Compound & Symmetry & System & Theory & Remark & Result \\
\hline
ordered NbS₀.₇₅Se₁.₂₅ & P3m1, no. 156 & under uniaxial strain of +2.4% in the [11̄00] direction & r²SCAN+D3(BJ) & without LO-TO splitting & highest phonon wavenumber at q = 0 (without LO–TO splitting) 364 cm⁻¹ \\
TiTe₂Se & P2₁/m, no. 11 & - & TM & doubtful: it includes the strain energy of another functional's geometry & alloy formation enthalpy from the P21/m parent compounds TiSe₃ and TiTe₃ -23.11 meV atom⁻¹ \\
MnP-type nickel monogermanide & - & +0.8% equibiaxial strain in (010) & MACE-MPA-0 (machine-learned potential) & without LO-TO splitting & highest phonon wavenumber at q = 0 (without LO–TO splitting) 249 cm⁻¹ \\
Pb2Ge2S3Se & R-3m & - & r²SCAN & - & V/N 24 Å^3/atom \\
HfNbC & R3m, no. 160 & - & GGA-PBEsol & - & formation energy -0.6 eV per atom \\
Ra₂AsI & R3̄m, no. 166 & - & rev-vdW-DF2 & - & elastic constant C33 34.21 GPa; elastic constant C44 16.33 GPa; ν_VRH 0.274; longitudinal acoustic velocity (polycrystalline average) 2.633 km/s; transverse wave speed cT in a polycrystalline solid 1.469 km/s; Debye characteristic temperature from elastic data 137.0 K \\
Zr2CuZn & P4/mmm & - & GGA-PBEsol & - & bulk modulus K 123 GPa \\
BeZnTe2 & P3m1 & -2.25% biaxial strain in the (0001) plane & M05 & - & calculated direct gap Eg,dir 3.582 eV \\